non-crystalline Ga-Zn oxide of metal composition Ga:Zn = 2:1, O atom (bonded to 1 Ga and 2 Zn at 1.80 to 1.93 Å), pristine structure from quench run 8 by r2SCAN with semicore states (remark: such values missed their lab check; a learned potential made the glass; the sign means little, as η is near 1) => ¹⁷O QCC (C_Q) -3.86 MHz
amorphous 4:1:1 indium-gallium-zinc oxide, In atom (bonded to 6 O; to 5 O without the defect; 3.92 Å from the defect) at an O vacancy holding one H (charge -1; as H on metal; the missing O was bonded to 4 In; nearest metals In at 1.6 Å, In at 2.0 Å, In at 2.3 Å, In at 2.7 Å and In at 3.8 Å) by HSE06 on r2SCAN geometries (remark: such values missed their lab check, which had only other elements; a learned potential made the glass; it may ionize in a larger cell; metals trap two of the electrons, and in HSE06 such forms are almost never as stable as charge +1) => ¹¹⁵In NMR quadrupolar coupling parameter C_Q -236 MHz
the reaction AlHCl* → AlH* + Cl* on Al/Cu-terminated η2-CuAl(001) (axes b < c < a) by harmonic transition-state theory on rev-vdW-DF2 (remark: this method missed its lab check on barriers; the saddle has no imaginary mode on a rigid slab) => lg(k_fwd/s⁻¹) at 200 °C 9.0, lg(k_fwd/s⁻¹) at 300 °C 9.5, lg(k_fwd/s⁻¹) at 400 °C 9.9, log10 of the reverse rate constant in s⁻¹ at 300 °C, per site at unit coverages 8.6
interstitial hydrogen near the interface of SiO2 with Si0.5Ge0.5(001) pseudomorphically strained to Si, amorphous SiO2 layer, 1.1 Å away from interface 2, bonded to 1 oxygen when the charge is +1 and to 1 silicon when it is -1 by HSE (remark: one site in one model; its rebonding leaves an atom further out short of a bond; this method missed its lab check) => E(+1/0) − EV, with EV of Si0.5Ge0.5 0.21 eV, thermodynamic transition level (+1/0), energy below the conduction band edge of Si0.5Ge0.5 0.53 eV, thermodynamic charge-state transition energy (+1/0) measured from the valence band top of amorphous SiO2 4.82 eV, energy from the +1/0 transition level up to the amorphous SiO2 CBM 2.65 eV, E(0/-1) − EV, with EV of Si0.5Ge0.5 0.30 eV, thermodynamic transition level (0/-1), energy below the conduction band edge of Si0.5Ge0.5 0.43 eV
gaseous FeO(OH), name: hydroxooxoiron by binary-encounter-Bethe (BEB) theory on G0W0 levels//ωB97X-D3(BJ) (remark: not checked against measurements; a ground state's spin is unsure) => total electron-impact ionization cross section Q_ion(100 eV) 7.41 Å², total electron-impact ionization cross section Q_ion(200 eV) 6.59 Å², total electron-impact ionization cross section Q_ion(500 eV) 4.31 Å², total electron-impact ionization cross section Q_ion(1000 eV) 2.74 Å²
perovskite cell of 8 BaTiO3 units with co-substitution of 1 Ba by La and 1 Ti by Sc, one quasi-random atomic arrangement, lattice vectors frozen at their stress-free values, symmetry R3m, pseudo-cubic axes a, b, c from shortest to longest, one domain at 0 K by LDA (remark: the same calculation in r2SCAN+rVV10 missed its lab check; the cell is polar, so this may be a frozen ferroelectric's response) => orientationally averaged static dielectric constant 76.2, static κ along the a axis 76.2, static dielectric tensor component εbb 76.2, total (ionic + electronic) dielectric constant in the c direction 76.2
hydroxylated cubic bixbyite In2O3(111) at a bridging OH coverage of 3.4 per nm², band of the In-O stretch of OH bonded to Hf and In (mixed with the symmetric In-O stretch of OH bonded to three In; one mode per cell) at the reacting site after the step O-H* + HfCl4 → O-HfCl3* + HCl, lateral cell size 1.8 nm² by GGA-PBEsol (remark: not checked against measurements; the product may have lower forms; less sure, as it couples to atoms that were held) => absolute IR intensity A per cell (E-field perpendicular to the surface) 17 km/mol
bare RuAl(110), ordered monolayer of the phosphonic acid C4H11O3P (R-PO(OH)2 → RPO3H* + ½ H2, R = butyl), 3.99 molecules per nm², 1 per cell by rev-vdW-DF2 (remark: not checked against measurements; r2SCAN+rVV10's magnetism here may be an artefact) => monolayer formation energy per molecule from the uncoated substrate and the vapor (negative values favorable) -2.22 eV, monolayer formation energy per unit area from the uncoated surface and the gas (negative if favourable) -8.8 eV/nm², work function of the bare surface 4.95 eV